Relaxed structures from a DFT study of these cases:
- a 2-atom Mg cluster on Si(111), with one CH3 on each top Si atom
- a single Mg adatom on Si(111), with one CH3 on each top Si atom
- a 3-atom Mg cluster on Si(111), with one CH3 on each top Si atom
- a 4-atom Mg cluster on Si(111), with one CH3 on each top Si atom
- a 5-atom Mg cluster on Si(111), with one CH3 on each top Si atom
- a 6-atom Mg cluster on Si(111), with one CH3 on each top Si atom

They can include metastable forms and reference structures, such as a clean host or a free molecule. Learned potentials proposed many of the starting structures, and made any amorphous part.

A slab (C9H36MgSi54), relaxed in r2SCAN+rVV10 with the first 27 atoms held:
100
Lattice="11.531 0 0 -5.7655 9.9861 0 0 0 29.4" pbc="T T F"
H 1.919 1.111 2
H 5.762 1.111 2
H 9.606 1.111 2
H -0.003 4.44 2
H 3.841 4.44 2
H 7.684 4.44 2
H -1.925 7.769 2
H 1.919 7.769 2
H 5.762 7.769 2
Si 1.919 1.111 3.496
Si 5.762 1.111 3.496
Si 9.606 1.111 3.496
Si -0.003 4.44 3.496
Si 3.841 4.44 3.496
Si 7.684 4.44 3.496
Si -1.925 7.769 3.496
Si 1.919 7.769 3.496
Si 5.762 7.769 3.496
Si 3.841 0.002 4.28
Si 7.684 0.002 4.28
Si 11.528 0.002 4.28
Si 1.919 3.33 4.28
Si 5.762 3.33 4.28
Si 9.606 3.33 4.28
Si -0.003 6.659 4.28
Si 3.841 6.659 4.28
Si 7.684 6.659 4.28
Si 3.841 0.001 6.627
Si 7.684 0.001 6.627
Si 11.528 0.001 6.627
Si 1.919 3.329 6.627
Si 5.763 3.329 6.627
Si 9.607 3.329 6.627
Si -0.003 6.659 6.627
Si 3.841 6.658 6.627
Si 7.685 6.658 6.627
Si -0.002 2.22 7.41
Si 3.841 2.22 7.409
Si 7.685 2.219 7.409
Si -1.924 5.549 7.409
Si 1.919 5.549 7.409
Si 5.763 5.548 7.408
Si -3.846 8.877 7.409
Si -0.002 8.877 7.411
Si 3.841 8.877 7.409
Si -0.001 2.22 9.759
Si 3.842 2.219 9.758
Si 7.686 2.219 9.758
Si -1.922 5.549 9.758
Si 1.92 5.549 9.758
Si 5.764 5.548 9.756
Si -3.844 8.878 9.758
Si -0.001 8.877 9.761
Si 3.841 8.878 9.758
Si 1.921 1.11 10.547
Si 5.765 1.111 10.548
Si 9.608 1.11 10.547
Si -0.001 4.439 10.547
Si 3.842 4.438 10.542
Si 7.687 4.439 10.542
Si -1.923 7.767 10.548
Si 1.921 7.767 10.548
Si 5.764 7.768 10.543
C 3.841 4.44 12.449
C 7.682 4.438 12.449
C 5.764 7.765 12.449
C 1.919 1.109 12.453
C 5.762 1.112 12.455
C 9.606 1.109 12.453
C -0.003 4.438 12.453
C -1.926 7.765 12.455
C 1.921 7.766 12.455
H 2.523 0.288 12.845
H 6.369 0.295 12.847
H 10.211 0.29 12.845
H 0.906 0.995 12.842
H 4.749 0.994 12.843
H 8.593 0.995 12.842
H 2.327 2.042 12.845
H 6.165 2.048 12.846
H 10.012 2.044 12.845
H 0.602 3.618 12.845
H 4.447 3.622 12.843
H 8.279 3.614 12.846
H -1.016 4.323 12.842
H 2.83 4.329 12.843
H 6.665 4.33 12.833
H 0.403 5.372 12.845
H 4.25 5.375 12.836
H 8.091 5.37 12.843
H -1.322 6.944 12.845
H 2.525 6.946 12.846
H 6.37 6.943 12.837
H 4.752 7.646 12.841
H -2.939 7.65 12.844
H 0.908 7.654 12.845
H -1.519 8.698 12.848
H 2.33 8.7 12.846
H 6.171 8.696 12.846
Mg 5.762 5.51 16.028

A slab (C9H36MgSi54), relaxed in r2SCAN+rVV10 with the first 27 atoms held:
100
Lattice="11.531 0 0 -5.7655 9.9861 0 0 0 29.4" pbc="T T F"
H 1.919 1.111 2
H 5.762 1.111 2
H 9.606 1.111 2
H -0.003 4.44 2
H 3.841 4.44 2
H 7.684 4.44 2
H -1.925 7.769 2
H 1.919 7.769 2
H 5.762 7.769 2
Si 1.919 1.111 3.496
Si 5.762 1.111 3.496
Si 9.606 1.111 3.496
Si -0.003 4.44 3.496
Si 3.841 4.44 3.496
Si 7.684 4.44 3.496
Si -1.925 7.769 3.496
Si 1.919 7.769 3.496
Si 5.762 7.769 3.496
Si 3.841 0.002 4.28
Si 7.684 0.002 4.28
Si 11.528 0.002 4.28
Si 1.919 3.33 4.28
Si 5.762 3.33 4.28
Si 9.606 3.33 4.28
Si -0.003 6.659 4.28
Si 3.841 6.659 4.28
Si 7.684 6.659 4.28
Si 3.84 0.002 6.629
Si 7.684 0.002 6.629
Si 11.527 0.002 6.628
Si 1.918 3.331 6.628
Si 5.762 3.331 6.628
Si 9.605 3.331 6.628
Si -0.003 6.659 6.628
Si 3.841 6.659 6.628
Si 7.683 6.659 6.628
Si -0.004 2.221 7.411
Si 3.84 2.221 7.412
Si 7.683 2.221 7.412
Si 5.762 5.55 7.413
Si -1.926 5.55 7.411
Si 1.918 5.55 7.411
Si -3.848 8.878 7.411
Si -0.004 8.879 7.412
Si 3.84 8.879 7.412
Si -0.004 2.222 9.76
Si 3.841 2.222 9.761
Si 7.683 2.222 9.762
Si -1.927 5.551 9.761
Si 1.919 5.551 9.761
Si 5.761 5.55 9.764
Si -3.848 8.878 9.761
Si -0.004 8.879 9.762
Si 3.84 8.879 9.762
Si 1.918 1.112 10.545
Si 9.605 1.112 10.549
Si -0.004 4.442 10.545
Si 5.761 1.112 10.551
Si 3.839 4.441 10.552
Si 7.683 4.441 10.552
Si -1.926 7.77 10.55
Si 1.918 7.77 10.551
Si 5.761 7.77 10.551
C 1.914 1.111 12.452
C 5.759 1.111 12.457
C 9.605 1.111 12.456
C -0.003 4.439 12.451
C 3.837 4.438 12.457
C 7.686 4.439 12.458
C -1.928 7.769 12.456
C 1.915 7.77 12.457
C 5.76 7.769 12.457
H 2.52 0.295 12.849
H 6.372 0.297 12.848
H 10.213 0.293 12.847
H 0.899 0.992 12.837
H 4.747 0.988 12.846
H 8.593 0.996 12.848
H 2.313 2.048 12.845
H 6.158 2.049 12.848
H 10.011 2.046 12.847
H 0.617 3.628 12.837
H 4.46 3.631 12.848
H 8.303 3.628 12.847
H -1.012 4.304 12.844
H 2.828 4.301 12.848
H 6.676 4.311 12.85
H 0.389 5.377 12.848
H 4.224 5.38 12.85
H 8.081 5.378 12.849
H -1.311 6.959 12.848
H 2.521 6.952 12.849
H 6.378 6.959 12.848
H -2.94 7.64 12.845
H 4.749 7.638 12.847
H 0.902 7.652 12.845
H -1.536 8.709 12.848
H 2.318 8.705 12.849
H 6.151 8.71 12.85
Mg 0.217 2.335 16.047

A slab (C9H36MgSi54), relaxed in PBEsol with the first 27 atoms held:
100
Lattice="11.531 0 0 -5.7655 9.9861 0 0 0 29.4" pbc="T T F"
H 1.919 1.111 2
H 5.762 1.111 2
H 9.606 1.111 2
H -0.003 4.44 2
H 3.841 4.44 2
H 7.684 4.44 2
H -1.925 7.769 2
H 1.919 7.769 2
H 5.762 7.769 2
Si 1.919 1.111 3.496
Si 5.762 1.111 3.496
Si 9.606 1.111 3.496
Si -0.003 4.44 3.496
Si 3.841 4.44 3.496
Si 7.684 4.44 3.496
Si -1.925 7.769 3.496
Si 1.919 7.769 3.496
Si 5.762 7.769 3.496
Si 3.841 0.002 4.28
Si 7.684 0.002 4.28
Si 11.528 0.002 4.28
Si 1.919 3.33 4.28
Si 5.762 3.33 4.28
Si 9.606 3.33 4.28
Si -0.003 6.659 4.28
Si 3.841 6.659 4.28
Si 7.684 6.659 4.28
Si 3.841 0.001 6.624
Si 7.684 0.001 6.624
Si 11.528 0.001 6.624
Si 1.919 3.329 6.624
Si 5.763 3.329 6.624
Si 9.607 3.329 6.624
Si -0.003 6.659 6.624
Si 3.841 6.658 6.624
Si 7.685 6.658 6.624
Si -0.002 2.22 7.404
Si 3.841 2.22 7.403
Si 7.685 2.219 7.403
Si -1.924 5.549 7.403
Si 1.919 5.549 7.403
Si 5.763 5.548 7.402
Si -3.846 8.877 7.403
Si -0.002 8.877 7.405
Si 3.841 8.877 7.403
Si 3.842 2.219 9.749
Si 7.686 2.219 9.749
Si -1.922 5.549 9.749
Si 1.92 5.549 9.749
Si 5.764 5.548 9.748
Si -3.844 8.878 9.749
Si 3.841 8.878 9.75
Si -0.001 2.22 9.75
Si -0.001 8.877 9.752
Si 1.921 1.11 10.537
Si 5.765 1.111 10.538
Si 9.608 1.11 10.537
Si -0.001 4.439 10.537
Si 3.842 4.438 10.532
Si 7.687 4.439 10.532
Si -1.923 7.767 10.538
Si 1.921 7.767 10.538
Si 5.764 7.768 10.533
C 1.919 1.109 12.443
C 5.762 1.112 12.444
C 9.606 1.109 12.443
C -0.003 4.438 12.443
C 3.841 4.44 12.438
C 7.682 4.438 12.439
C -1.926 7.765 12.444
C 1.921 7.766 12.444
C 5.764 7.765 12.439
H 2.561 0.305 12.836
H 6.407 0.311 12.838
H 10.249 0.306 12.836
H 0.901 0.954 12.833
H 4.744 0.953 12.834
H 8.588 0.954 12.833
H 2.294 2.067 12.836
H 6.132 2.072 12.837
H 9.979 2.068 12.836
H 0.64 3.635 12.836
H 4.485 3.638 12.834
H 8.317 3.631 12.837
H -1.021 4.282 12.833
H 2.825 4.288 12.834
H 6.661 4.289 12.824
H 0.37 5.397 12.836
H 4.217 5.4 12.827
H 8.058 5.394 12.834
H -1.284 6.96 12.836
H 2.563 6.962 12.837
H 6.408 6.959 12.828
H -2.944 7.609 12.835
H 0.904 7.613 12.836
H 4.747 7.606 12.831
H -1.552 8.723 12.839
H 2.296 8.724 12.837
H 6.138 8.721 12.837
Mg 5.762 5.51 16.018

A slab (C9H36MgSi54), relaxed in rev-vdW-DF2 with the first 27 atoms held:
100
Lattice="11.531 0 0 -5.7655 9.9861 0 0 0 29.4" pbc="T T F"
H 1.919 1.111 2
H 5.762 1.111 2
H 9.606 1.111 2
H -0.003 4.44 2
H 3.841 4.44 2
H 7.684 4.44 2
H -1.925 7.769 2
H 1.919 7.769 2
H 5.762 7.769 2
Si 1.919 1.111 3.496
Si 5.762 1.111 3.496
Si 9.606 1.111 3.496
Si -0.003 4.44 3.496
Si 3.841 4.44 3.496
Si 7.684 4.44 3.496
Si -1.925 7.769 3.496
Si 1.919 7.769 3.496
Si 5.762 7.769 3.496
Si 3.841 0.002 4.28
Si 7.684 0.002 4.28
Si 11.528 0.002 4.28
Si 1.919 3.33 4.28
Si 5.762 3.33 4.28
Si 9.606 3.33 4.28
Si -0.003 6.659 4.28
Si 3.841 6.659 4.28
Si 7.684 6.659 4.28
Si 3.841 0.001 6.635
Si 7.684 0.001 6.635
Si 11.528 0.001 6.635
Si 1.919 3.329 6.635
Si 5.763 3.329 6.635
Si 9.607 3.329 6.635
Si -0.003 6.659 6.635
Si 3.841 6.658 6.635
Si 7.685 6.658 6.635
Si -0.002 2.22 7.426
Si 3.841 2.22 7.426
Si 7.685 2.219 7.426
Si -1.924 5.549 7.426
Si 1.919 5.549 7.426
Si 5.763 5.548 7.425
Si -3.846 8.877 7.426
Si -0.002 8.877 7.428
Si 3.841 8.877 7.426
Si -0.001 2.22 9.783
Si 3.842 2.219 9.782
Si 7.686 2.219 9.782
Si -1.922 5.549 9.782
Si 1.92 5.549 9.782
Si 5.764 5.548 9.78
Si -3.844 8.878 9.782
Si -0.001 8.877 9.785
Si 3.841 8.878 9.782
Si 1.921 1.11 10.576
Si 5.765 1.111 10.578
Si 9.608 1.11 10.576
Si -0.001 4.439 10.576
Si 3.842 4.438 10.572
Si 7.687 4.439 10.572
Si -1.923 7.767 10.577
Si 1.921 7.767 10.578
Si 5.764 7.768 10.572
C 1.919 1.109 12.492
C 5.762 1.112 12.494
C 9.606 1.109 12.492
C -0.003 4.438 12.492
C 3.841 4.44 12.488
C 7.682 4.438 12.488
C -1.926 7.765 12.494
C 1.921 7.766 12.494
C 5.764 7.765 12.488
H 2.549 0.299 12.887
H 6.395 0.305 12.889
H 10.237 0.3 12.887
H 0.902 0.968 12.884
H 4.745 0.967 12.885
H 8.589 0.967 12.884
H 2.305 2.059 12.888
H 6.143 2.065 12.888
H 9.991 2.061 12.887
H 0.628 3.629 12.887
H 4.473 3.632 12.885
H 8.304 3.625 12.888
H -1.02 4.296 12.884
H 2.826 4.301 12.885
H 6.662 4.302 12.875
H 0.381 5.389 12.887
H 4.229 5.393 12.879
H 8.069 5.387 12.886
H -1.296 6.955 12.887
H 2.551 6.956 12.889
H 6.396 6.953 12.879
H -2.943 7.623 12.886
H 0.904 7.626 12.887
H 4.748 7.619 12.883
H -1.541 8.715 12.89
H 2.308 8.717 12.888
H 6.149 8.713 12.888
Mg 5.762 5.51 16.069

A slab (C9H36Mg2Si54), relaxed in r2SCAN+rVV10 with the first 27 atoms held:
101
Lattice="11.531 0 0 -5.7655 9.9861 0 0 0 29.4" pbc="T T F"
H 1.919 1.111 2
H 5.762 1.111 2
H 9.606 1.111 2
H -0.003 4.44 2
H 3.841 4.44 2
H 7.684 4.44 2
H -1.925 7.769 2
H 1.919 7.769 2
H 5.762 7.769 2
Si 1.919 1.111 3.496
Si 5.762 1.111 3.496
Si 9.606 1.111 3.496
Si -0.003 4.44 3.496
Si 3.841 4.44 3.496
Si 7.684 4.44 3.496
Si -1.925 7.769 3.496
Si 1.919 7.769 3.496
Si 5.762 7.769 3.496
Si 3.841 0.002 4.28
Si 7.684 0.002 4.28
Si 11.528 0.002 4.28
Si 1.919 3.33 4.28
Si 5.762 3.33 4.28
Si 9.606 3.33 4.28
Si -0.003 6.659 4.28
Si 3.841 6.659 4.28
Si 7.684 6.659 4.28
Si 3.839 0.002 6.63
Si 7.682 0.002 6.63
Si 11.526 0.002 6.63
Si 1.918 3.331 6.63
Si 5.761 3.331 6.63
Si 9.605 3.331 6.63
Si -0.004 6.659 6.63
Si 3.839 6.659 6.63
Si 7.682 6.659 6.63
Si -0.004 2.221 7.41
Si 3.839 2.221 7.412
Si 7.682 2.221 7.41
Si -1.927 5.55 7.411
Si 1.917 5.55 7.413
Si 5.76 5.55 7.413
Si -3.849 8.878 7.412
Si -0.005 8.878 7.412
Si 3.839 8.878 7.411
Si -0.004 2.223 9.761
Si 3.838 2.224 9.763
Si 7.681 2.223 9.761
Si -1.928 5.553 9.762
Si 1.918 5.552 9.765
Si 5.759 5.552 9.765
Si -3.849 8.88 9.763
Si -0.005 8.88 9.763
Si 3.838 8.878 9.762
Si 1.917 1.113 10.548
Si 5.759 1.113 10.549
Si 9.604 1.112 10.542
Si -0.007 4.443 10.547
Si 7.681 4.443 10.547
Si 3.838 4.441 10.554
Si -1.928 7.771 10.551
Si 1.916 7.771 10.552
Si 5.76 7.771 10.552
C 9.601 1.113 12.448
C 1.913 1.112 12.454
C 5.761 1.113 12.455
C -0.008 4.438 12.454
C 3.836 4.439 12.46
C 7.684 4.439 12.454
C -1.93 7.769 12.458
C 1.913 7.77 12.459
C 5.757 7.771 12.458
H 6.377 0.302 12.848
H 10.215 0.302 12.846
H 0.899 0.988 12.841
H 4.751 0.988 12.849
H 8.588 0.987 12.836
H 6.157 2.052 12.846
H 9.995 2.054 12.839
H 0.606 3.622 12.841
H 8.301 3.625 12.84
H -1.02 4.308 12.843
H 6.674 4.307 12.846
H -1.324 6.95 12.849
H 0.9 7.647 12.846
H 4.745 7.642 12.846
H -2.943 7.652 12.846
H 2.523 0.298 12.85
H 2.308 2.049 12.85
H 4.449 3.625 12.853
H 2.825 4.312 12.85
H 0.387 5.373 12.853
H 4.232 5.376 12.855
H 8.079 5.376 12.852
H 2.524 6.955 12.851
H 6.373 6.96 12.851
H -1.526 8.703 12.852
H 2.311 8.707 12.853
H 6.149 8.711 12.852
Mg 7.933 2.293 15.987
Mg -0.152 2.375 15.991

A slab (C9H36Mg2Si54), relaxed in r2SCAN+rVV10 with the first 27 atoms held:
101
Lattice="11.531 0 0 -5.7655 9.9861 0 0 0 29.4" pbc="T T F"
H 1.919 1.111 2
H 5.762 1.111 2
H 9.606 1.111 2
H -0.003 4.44 2
H 3.841 4.44 2
H 7.684 4.44 2
H -1.925 7.769 2
H 1.919 7.769 2
H 5.762 7.769 2
Si 1.919 1.111 3.496
Si 5.762 1.111 3.496
Si 9.606 1.111 3.496
Si -0.003 4.44 3.496
Si 3.841 4.44 3.496
Si 7.684 4.44 3.496
Si -1.925 7.769 3.496
Si 1.919 7.769 3.496
Si 5.762 7.769 3.496
Si 3.841 0.002 4.28
Si 7.684 0.002 4.28
Si 11.528 0.002 4.28
Si 1.919 3.33 4.28
Si 5.762 3.33 4.28
Si 9.606 3.33 4.28
Si -0.003 6.659 4.28
Si 3.841 6.659 4.28
Si 7.684 6.659 4.28
Si 3.84 0.001 6.629
Si 7.684 0.001 6.629
Si 11.527 0.001 6.629
Si 1.918 3.33 6.629
Si 5.762 3.331 6.629
Si 9.605 3.33 6.629
Si -0.004 6.659 6.629
Si 3.84 6.659 6.628
Si 7.683 6.659 6.629
Si -0.004 2.22 7.411
Si 3.841 2.221 7.411
Si 7.683 2.221 7.411
Si -1.926 5.55 7.412
Si 1.918 5.55 7.411
Si 5.761 5.55 7.412
Si -3.848 8.877 7.412
Si -0.004 8.878 7.413
Si 3.84 8.878 7.413
Si -0.003 2.22 9.761
Si 3.842 2.222 9.761
Si 7.682 2.221 9.76
Si -1.926 5.55 9.763
Si 1.92 5.551 9.761
Si 5.761 5.552 9.763
Si -3.847 8.877 9.762
Si -0.004 8.878 9.764
Si 3.84 8.878 9.764
Si 1.921 1.111 10.546
Si 9.604 1.112 10.547
Si -0.002 4.44 10.544
Si 7.682 4.44 10.547
Si 5.761 1.111 10.552
Si 3.84 4.44 10.552
Si -1.926 7.769 10.553
Si 1.917 7.769 10.553
Si 5.762 7.77 10.555
C 1.918 1.109 12.452
C 5.761 1.112 12.458
C 9.598 1.112 12.455
C -0.002 4.438 12.451
C 3.838 4.439 12.459
C 7.678 4.438 12.454
C -1.926 7.77 12.459
C 1.916 7.767 12.46
C 5.762 7.77 12.461
H 2.524 0.292 12.847
H 6.365 0.292 12.849
H 10.2 0.29 12.847
H 0.903 0.986 12.837
H 4.747 0.998 12.847
H 8.584 1.002 12.843
H 2.315 2.045 12.848
H 6.168 2.046 12.85
H 10.008 2.046 12.847
H 0.599 3.616 12.845
H 4.439 3.616 12.849
H 8.28 3.616 12.846
H -1.018 4.325 12.837
H 2.824 4.327 12.847
H 6.664 4.326 12.843
H 0.403 5.372 12.846
H 8.086 5.371 12.847
H 2.521 6.947 12.85
H 0.903 7.652 12.849
H 4.247 5.371 12.851
H 6.362 6.946 12.852
H -1.317 6.952 12.851
H -2.937 7.651 12.853
H 4.748 7.66 12.851
H -1.522 8.705 12.85
H 2.323 8.701 12.852
H 6.174 8.7 12.856
Mg -0.08 1.821 16.013
Mg -1.836 4.875 16.019

A slab (C9H36Mg2Si54), relaxed in r2SCAN+rVV10 with the first 27 atoms held:
101
Lattice="11.531 0 0 -5.7655 9.9861 0 0 0 29.4" pbc="T T F"
H 1.919 1.111 2
H 5.762 1.111 2
H 9.606 1.111 2
H -0.003 4.44 2
H 3.841 4.44 2
H 7.684 4.44 2
H -1.925 7.769 2
H 1.919 7.769 2
H 5.762 7.769 2
Si 1.919 1.111 3.496
Si 5.762 1.111 3.496
Si 9.606 1.111 3.496
Si -0.003 4.44 3.496
Si 3.841 4.44 3.496
Si 7.684 4.44 3.496
Si -1.925 7.769 3.496
Si 1.919 7.769 3.496
Si 5.762 7.769 3.496
Si 3.841 0.002 4.28
Si 7.684 0.002 4.28
Si 11.528 0.002 4.28
Si 1.919 3.33 4.28
Si 5.762 3.33 4.28
Si 9.606 3.33 4.28
Si -0.003 6.659 4.28
Si 3.841 6.659 4.28
Si 7.684 6.659 4.28
Si 3.841 0.002 6.628
Si 7.684 0.002 6.628
Si 11.528 0.002 6.628
Si 1.919 3.33 6.628
Si 5.762 3.331 6.628
Si 9.606 3.33 6.628
Si -0.003 6.659 6.628
Si 3.841 6.659 6.628
Si 7.684 6.659 6.628
Si -0.003 2.221 7.412
Si 3.841 2.221 7.411
Si 7.684 2.221 7.411
Si -1.925 5.55 7.411
Si 1.919 5.55 7.411
Si 5.762 5.55 7.412
Si -3.846 8.879 7.411
Si -0.003 8.878 7.413
Si 3.84 8.879 7.411
Si -0.003 2.221 9.762
Si 3.841 2.22 9.761
Si 7.684 2.221 9.761
Si 5.763 5.55 9.762
Si -1.924 5.55 9.761
Si 1.919 5.55 9.76
Si -3.846 8.879 9.76
Si -0.003 8.879 9.762
Si 3.84 8.879 9.76
Si 3.84 4.439 10.548
Si 7.685 4.44 10.549
Si 5.762 7.77 10.547
Si 1.919 1.111 10.55
Si 5.762 1.112 10.551
Si 9.606 1.112 10.55
Si -0.003 4.44 10.55
Si -1.925 7.769 10.551
Si 1.919 7.769 10.551
C 1.919 1.111 12.457
C 5.762 1.113 12.457
C 9.605 1.111 12.457
C -0.003 4.441 12.457
C 3.834 4.44 12.454
C 7.685 4.435 12.455
C -1.926 7.768 12.458
C 1.921 7.768 12.458
C 5.765 7.774 12.454
H 2.524 0.29 12.847
H 6.366 0.293 12.848
H 10.211 0.292 12.848
H 0.907 0.997 12.847
H 4.749 0.999 12.848
H 8.592 0.996 12.847
H 2.327 2.044 12.847
H 6.169 2.047 12.848
H 10.011 2.046 12.848
H 0.602 3.621 12.848
H 4.443 3.625 12.85
H 8.291 3.616 12.844
H -1.016 4.327 12.847
H 2.821 4.322 12.843
H 6.671 4.317 12.844
H 0.404 5.375 12.847
H 4.237 5.377 12.845
H -1.322 6.947 12.848
H 2.526 6.947 12.848
H 6.376 6.959 12.845
H -2.939 7.654 12.848
H 0.908 7.655 12.849
H 4.755 7.653 12.849
H -1.518 8.701 12.85
H 2.33 8.701 12.848
H 6.169 8.711 12.842
H 8.087 5.37 12.851
Mg 5.733 5.565 16.105
Mg 5.613 5.262 19.623

A slab (C9H36Mg2Si54), relaxed in PBEsol with the first 27 atoms held:
101
Lattice="11.531 0 0 -5.7655 9.9861 0 0 0 29.4" pbc="T T F"
H 1.919 1.111 2
H 5.762 1.111 2
H 9.606 1.111 2
H -0.003 4.44 2
H 3.841 4.44 2
H 7.684 4.44 2
H -1.925 7.769 2
H 1.919 7.769 2
H 5.762 7.769 2
Si 1.919 1.111 3.496
Si 5.762 1.111 3.496
Si 9.606 1.111 3.496
Si -0.003 4.44 3.496
Si 3.841 4.44 3.496
Si 7.684 4.44 3.496
Si -1.925 7.769 3.496
Si 1.919 7.769 3.496
Si 5.762 7.769 3.496
Si 3.841 0.002 4.28
Si 7.684 0.002 4.28
Si 11.528 0.002 4.28
Si 1.919 3.33 4.28
Si 5.762 3.33 4.28
Si 9.606 3.33 4.28
Si -0.003 6.659 4.28
Si 3.841 6.659 4.28
Si 7.684 6.659 4.28
Si 3.839 0.002 6.627
Si 7.682 0.002 6.627
Si 11.526 0.002 6.627
Si 1.918 3.331 6.627
Si 5.761 3.331 6.627
Si 9.605 3.331 6.627
Si -0.004 6.659 6.627
Si 3.839 6.659 6.627
Si 7.682 6.659 6.627
Si -0.004 2.221 7.404
Si 3.839 2.221 7.405
Si 7.682 2.221 7.404
Si -1.927 5.55 7.404
Si 1.917 5.55 7.406
Si 5.76 5.55 7.407
Si -3.849 8.878 7.405
Si -0.005 8.878 7.406
Si 3.839 8.878 7.405
Si -0.004 2.223 9.752
Si 3.838 2.224 9.755
Si 7.681 2.223 9.753
Si -1.928 5.553 9.753
Si 1.918 5.552 9.756
Si 5.759 5.552 9.756
Si -3.849 8.88 9.755
Si -0.005 8.88 9.755
Si 3.838 8.878 9.754
Si 1.917 1.113 10.538
Si 5.759 1.113 10.539
Si 9.604 1.112 10.532
Si -0.007 4.443 10.536
Si 3.838 4.441 10.544
Si 7.681 4.443 10.537
Si -1.928 7.771 10.541
Si 1.916 7.771 10.542
Si 5.76 7.771 10.542
C 1.913 1.112 12.444
C 5.761 1.113 12.444
C 9.601 1.113 12.438
C -0.008 4.438 12.443
C 3.836 4.439 12.45
C 7.684 4.439 12.443
C -1.93 7.769 12.447
C 1.913 7.77 12.448
C 5.757 7.771 12.448
H 2.561 0.315 12.841
H 6.414 0.319 12.838
H 10.253 0.319 12.837
H 0.895 0.947 12.832
H 4.746 0.947 12.84
H 8.583 0.946 12.827
H 2.275 2.074 12.841
H 6.124 2.077 12.837
H 9.962 2.078 12.83
H 0.644 3.639 12.832
H 4.487 3.641 12.844
H 8.339 3.641 12.831
H -1.025 4.267 12.834
H 2.82 4.271 12.841
H 6.669 4.266 12.837
H 0.354 5.398 12.844
H 4.199 5.401 12.846
H 8.046 5.4 12.843
H -1.286 6.966 12.84
H 2.562 6.972 12.842
H 6.41 6.977 12.842
H -2.948 7.611 12.837
H 0.896 7.606 12.837
H 4.74 7.601 12.837
H -1.559 8.727 12.843
H 2.278 8.732 12.844
H 6.116 8.736 12.843
Mg 7.933 2.293 15.978
Mg -0.152 2.375 15.982

A slab (C9H36Mg2Si54), relaxed in rev-vdW-DF2 with the first 27 atoms held:
101
Lattice="11.531 0 0 -5.7655 9.9861 0 0 0 29.4" pbc="T T F"
H 1.919 1.111 2
H 5.762 1.111 2
H 9.606 1.111 2
H -0.003 4.44 2
H 3.841 4.44 2
H 7.684 4.44 2
H -1.925 7.769 2
H 1.919 7.769 2
H 5.762 7.769 2
Si 1.919 1.111 3.496
Si 5.762 1.111 3.496
Si 9.606 1.111 3.496
Si -0.003 4.44 3.496
Si 3.841 4.44 3.496
Si 7.684 4.44 3.496
Si -1.925 7.769 3.496
Si 1.919 7.769 3.496
Si 5.762 7.769 3.496
Si 3.841 0.002 4.28
Si 7.684 0.002 4.28
Si 11.528 0.002 4.28
Si 1.919 3.33 4.28
Si 5.762 3.33 4.28
Si 9.606 3.33 4.28
Si -0.003 6.659 4.28
Si 3.841 6.659 4.28
Si 7.684 6.659 4.28
Si 3.84 0.002 6.637
Si 7.684 0.001 6.637
Si 11.528 0.001 6.637
Si 1.919 3.331 6.636
Si 5.762 3.331 6.636
Si 9.606 3.33 6.636
Si -0.003 6.659 6.636
Si 3.84 6.659 6.636
Si 7.684 6.659 6.636
Si -0.003 2.221 7.427
Si 3.84 2.221 7.429
Si 7.683 2.221 7.428
Si -1.925 5.55 7.428
Si 1.919 5.55 7.43
Si 5.762 5.55 7.43
Si -3.847 8.878 7.429
Si -0.004 8.878 7.429
Si 3.84 8.877 7.428
Si -0.002 2.222 9.784
Si 3.84 2.222 9.786
Si 7.682 2.222 9.784
Si -1.926 5.552 9.784
Si 1.92 5.55 9.788
Si 5.761 5.551 9.788
Si -3.847 8.878 9.787
Si -0.004 8.878 9.787
Si 3.84 8.876 9.785
Si 1.919 1.111 10.579
Si 5.761 1.111 10.58
Si 9.606 1.111 10.572
Si -0.004 4.441 10.577
Si 3.84 4.44 10.585
Si 7.684 4.441 10.578
Si -1.926 7.769 10.583
Si 1.918 7.769 10.584
Si 5.762 7.77 10.583
C 1.915 1.11 12.495
C 5.761 1.111 12.495
C 9.603 1.11 12.488
C -0.007 4.437 12.493
C 3.838 4.436 12.501
C 7.686 4.438 12.494
C -1.928 7.767 12.499
C 1.915 7.769 12.5
C 5.758 7.77 12.5
H 2.551 0.306 12.893
H 6.401 0.309 12.89
H 10.242 0.309 12.886
H 0.899 0.96 12.885
H 4.747 0.96 12.892
H 8.586 0.959 12.88
H 2.291 2.064 12.892
H 6.137 2.067 12.89
H 9.977 2.067 12.88
H 0.632 3.631 12.884
H 4.476 3.632 12.895
H 8.327 3.634 12.883
H -1.023 4.282 12.884
H 2.823 4.285 12.894
H 6.672 4.281 12.89
H 0.369 5.389 12.894
H 4.214 5.391 12.897
H 8.061 5.392 12.893
H -1.297 6.957 12.893
H 2.551 6.963 12.894
H 6.399 6.968 12.894
H -2.945 7.624 12.891
H 0.899 7.62 12.891
H 4.743 7.615 12.89
H -1.544 8.718 12.895
H 2.293 8.723 12.895
H 6.131 8.726 12.894
Mg 7.886 2.303 16.096
Mg -0.112 2.375 16.1
